DFT results

Q: What does r2SCAN+D3(BJ) give for monoclinic Ta4C2Se3S in Pm?
A: The volume per atom is 17 A^3/atom.

Q: What does r2SCAN meta-GGA give for a Bi-for-As substitution in tetragonal cadmium diarsenide (CdAs2) in I4122 (substitution level 1/16)?
A: The substitution energy E_sub is 0.5 eV.

Q: What does HISS give for the (10-10) surface of Ti3Rh4Au in R-3m (3.8 Å film)?
A: The E_vac − E_F is 4.1 eV.

Task: estimate the PET-OMat-S (machine-learned potential) result for orthorhombic SrY2Te4 in Cmcm.
Answer: B_0 38 GPa

Task: estimate the MS0 result for a Sb-for-Pd substitution in tetragonal TiPd2 in I4/mmm (substitution level 1/18) (remark: doubtful: it includes the strain energy of another functional's geometry).
Answer: substitution energy E_sub -0.7 eV

Q: What does SG4 give for TaPbSeS in C2/m (remark: doubtful: it includes the strain energy of another functional's geometry)?
A: The ΔH_f is -0.8 eV atom⁻¹.

Q: What does r2SCAN+D4 give for neutral antisite Al on the Ag sublattice (next to 9 Ag and 3 Al) in monoclinic Ag3Al in C2/c (32-atom supercell)?
A: The DOS within ~0.4 eV of E_F is 0.255 states/eV per atom.

Task: estimate the MGGAC result for the monoclinic In2Al(0 0 1) surface in C2/c (film thickness 13.3 Å).
Answer: DOS within ~0.2 eV of E_F 0.411 states/eV per atom

Q: What does HSE06 hybrid DFT give for a Ge-for-B substitution in tetragonal rubidium tetracyanoborate (RbBC4N4) in I41/a (substitution level 1/4)?
A: The net spin magnetisation per cell is 1 Bohr magnetons.

Q: What does GGA-PBEsol give for the tetragonal NbPd2(1 0 0) surface in I4/mmm (film thickness 10.0 Å)?
A: The E_vac − E_F is 4.4 eV.

Q: What does r2SCAN meta-GGA give for monoclinic SrCaSb2O2Se3 in Cm?
A: The volume per atom is 23 A^3/atom.

Q: What does GGA-PBEsol give for the tetragonal Y3Te2Se(1 1 0) surface in I4/mmm (film thickness 5.9 Å)?
A: The surface energy σ is 0.4 J m⁻².

Task: estimate the HSE06 hybrid DFT result for the (001) surface of FrCdI3 in C2/m (6.1 Å film).
Answer: calculated minimum direct band gap 4.417 eV

Task: estimate the HSE06 hybrid DFT result for an O-for-N substitution (3-fold site) in a sheet of ditungsten trinitride (W2N3) (substitution level 1/21).
Answer: E_vac − E_F 7.4 eV

Task: estimate the r2SCAN meta-GGA result for an As-for-Ge substitution in orthorhombic scandium monogermanide (ScGe) in Cmcm (dopant: As, 7.14%).
Answer: DOS within ~0.4 eV of E_F 0.457 states/eV per atom

Q: What does v2-sregTM give for N substituting for C (site 4 of 5) in Ta3NbC4 in R-3m (4.17% N)?
A: The DOS within ~0.4 eV of E_F is 0.326 states/eV per atom.

Task: estimate the r2SCAN meta-GGA result for orthorhombic copper indium telluride (CuInTe2) in Pmn21.
Answer: lattice constant a 4.423 Å, lattice constant b 8.860 Å, length of lattice vector c 6.216 Å, D_calc 5.911 g cm⁻³, average nearest-neighbor distance 2.633 Å and mean Cu–neighbor distance (4 nearest neighbors) 2.592 Å
When CuInTe2 (chalcopyrite, I-42d) is measured, the density is 6.1 g/cm³.

Task: estimate the SevenNet-0 (machine-learned potential) result for rock salt indium(III) nitride.
Answer: longitudinal sound speed in the polycrystalline material 5.585 km/s, polycrystalline shear wave velocity 2.885 km/s and Debye characteristic temperature from elastic data 408.2 K
As measured, InN (P63mc) has a Debye temperature of 660 K (calorimetric, fit over narrow temperature range, heat capacity Debye fit).

Task: estimate the GGA-PBEsol result for the orthorhombic ordered In0.5Al0.5S(0 1 0) surface in Ima2 (film thickness 13.5 Å).
Answer: electron affinity χ 3.9 eV

Task: estimate the r2SCAN+D3(BJ) result for a neutral vacancy on the Al sublattice (site 2 of 2) in tetragonal ordered Sc0.625Al0.375N in P4mm (32-atom simulation cell, with respect to the elemental phases).
Answer: E_form 8.0 eV

Q: What does r2SCAN meta-GGA give for a neutral B vacancy in Ga4BAs4Sb in R3m (40-atom cell)?
A: The average outward movement of the atoms coordinating the defect site is -0.511 Å and the maximum atomic displacement in the host lattice is 0.511 Å.

Q: What does r2SCAN meta-GGA give for tetragonal ordered LaGa0.5Al3.5 in P-4m2?
A: The DOS within ~0.4 eV of E_F is 0.448 states/eV per atom.

Task: estimate the GGA-PBEsol result for the (0001) surface of CmCl3 in P63/m (6.2 Å film).
Answer: surface energy σ 0.4 J m⁻²

Q: What does r2SCAN+rVV10 give for monoclinic HfTiS2Se2 in P2/m (remark: doubtful: the average over energy may be far from the value at the Fermi level itself, and can even change the other way)?
A: The DOS within ~0.4 eV of E_F is 0.127 states/eV per atom.